* amorphous SiO2 with 4.1×10¹⁴ OH/cm², reaction O-[C5H13O2Si]* + Mo(NtBu)2(NMe2)2 → O-Mo(NtBu)2(NMe2)* + [C5H13O2Si]NMe2 (Mo(NtBu)2(NMe2)2 = bis(tert-butylimido)bis(dimethylamido)molybdenum) at a full inhibitor layer of trimethoxy(propyl)silane (bound by Si(nPr)(OMe)3 + H* → SiC5H13O2* + CH4O; 2.8 per nm²), less one molecule per cell,, 1.45 nm² surface unit cell, gas-phase pressure of 10 Pa: transition-state theory on HSE06-D3(BJ)//r²SCAN+rVV10 (remark: not checked against measurements; an unconfirmed saddle; one patch of a glass that a learned potential made; the slab has a lower form; with estimated vibrations) log10 of the first-order rate constant for reaction of the adsorbed species, in s⁻¹, at 250 °C -15.5